First-principles data

Within HISS, interstitial-type O defect near the boundary of non-crystalline HfO2 on non-crystalline In3GaZn2O8 (0.3 Å inside amorphous In3GaZn2O8 from interface 2, 1×Hf + 1×In + 1×O bonding in charge state 0, 2×Hf + 1×In in charge state -2) (remark: one site in one model; not converged with the cell's size; its depth differs with its charge; the same calculation in HSE06 missed its lab check) is found to have an effective electron correlation energy, U_eff, of the defect in charge state -1 of -1.46 eV.

missing O atom near the interface of amorphous La2O3 with amorphous SiO2 (0.5 Å deep in the a-La2O3 layer measured from interface 1, bonded to 2 La and 1 Si) was studied in TASK (remark: one site in one model; a nearby site is lower; a lower state of another sort isn't counted; not converged with the cell's size; a lower structure may be missing; the same calculation in HSE06 missed its lab check), where its effective electron correlation energy, U_eff, of the defect in charge state +1 equals 1.73 eV.